compound & symmetry & system & lab value & theory & remark & calculated electronic band gap [eV] \\
\hline
rhombohedral PdNi$_3$ (11$\bar{2}$0) surface & R$\bar{3}$m & 6.4 Å thick film & - & DFT-HSE06 & - & 0.00 \\
tetragonal BaSr$_2$In$_3$ (101) surface & P4/mmm & 7.7 Å thick film & - & DFT-HSE06 & - & 0.00 \\
Hf3PtAl3Ge2 & P-62m & (10-10) surface, 5.9 Å film & - & DFT-HSE06 & - & 0.00 \\
orthorhombic Na$_4$LiI$_5$ & Immm & - & - & DFT-HSE06 & - & 4.70 \\
orthorhombic HfCrAl$_4$ (001) surface & Pmma & 6.6 Å thick film & - & HSE12 & - & 0.00 \\
monoclinic magnesium sesquicarbide (010) surface & C2/m & 14.0 Å thick film & - & DFT (LDA) & - & 1.61 \\
LaPdIn2 & - & (001) film, about 11 Å thick, with Sn for the outermost In & - & HISS & - & 0.00 \\
cubic Zn$_4$TeS$_3$ & P$\bar{4}$3m & - & - & PBEsol+U & - & 1.31 \\
cubic Co$_2$GaAl & Fm$\bar{3}$m & - & - & DFT (LDA) & - & 0.00 \\
rhombohedral In$_4$AlN$_2$As$_3$ & R3m & - & - & HSE12 & - & 0.00 \\
GdTaO4 & P2/c & (010) surface, 16.4 Å film & - & DFT-HSE06 & doubtful: the k-points may have missed a band edge, or a crossing of bands & 5.69 \\
monoclinic Sr$_4$As$_2$ClBr & P2/m & - & - & DFT-HSE06 & - & 2.08 \\
B4P3Sb & I-42m & - & - & GW (G₀W₀@r2SCAN) & - & 1.70 \\
orthorhombic ScTeI & Pmmn & sheet, layer number N = 1 & - & HISS & - & 1.92 \\
trigonal RbLiGeF$_6$ (11$\bar{2}$0) surface & P312 & 7.8 Å thick film & - & HISS+SOC & - & 6.54 \\
monoclinic Mo$_2$Br$_7$Cl & Cm & - & - & PBEsol+DMFT & - & 0.00 \\
monoclinic HfZrIr$_2$Ni$_2$ & Pm & - & - & r2SCAN-L & - & 0.00 \\
MoZr2N3 & P21/m & - & - & DFT-r2SCAN & - & 0.00 \\
tetragonal Pd$_5$PbBi & P4/mmm & - & - & DFT-r2SCAN & - & 0.00 \\
monoclinic Ba$_2$SrWO$_6$ (010) surface & C2/m & 12.0 Å thick film & - & DFT (LDA) & - & 2.80 \\
rhombohedral FeRu$_2$B$_3$ & R32 & - & - & DFT-PBEsol & - & 0.00 \\
monoclinic Sr$_4$PBr$_5$ & C2/m & - & - & DFT-r2SCAN & - & 2.38 \\
L12 PdCu$_3$ (311) surface & - & 5.5 Å thick film & bulk PdCu3 (Fm-3m): band gap = 0 eV (a metal, no gap) & DFT-HSE06 & - & 0.00 \\
ZrSnTe$_2$S$_2$ & - & sheet & - & HSE12s & - & 0.00 \\
tetragonal BaCa (100) surface & P4/nmm & 14.0 Å thick film & - & DFT-HSE06 & - & 0.00 \\
triclinic Y$_6$NiBr$_{10}$ & P$\bar{1}$ & - & - & DFT-HSE06 & - & 1.03 \\
rhombohedral Al$_5$P$_3$AsSb & R3m & - & - & DFT-HSE06 & - & 0.70 \\
orthorhombic Nb$_3$B$_4$ (100) surface & Immm & 4.7 Å thick film & bulk Nb3B4 (Immm): band gap = 0 eV (metallic, no gap) & DFT-HSE06 & - & 0.00 \\
Ta8Nb3 & C2/m & (110) surface, 13.3 Å film & - & DFT-HSE06 & - & 0.00 \\
orthorhombic Al$_2$Te$_5$ & Cmc2$_1$ & - & - & GW (G₀W₀@r2SCAN) & - & 1.72 \\
monoclinic Ba$_2$PdPH & P2$_1$/m & - & - & DFT-HSE06 & - & 0.84 \\
CrPO5 & P4/n & - & - & HISS & - & 4.20 \\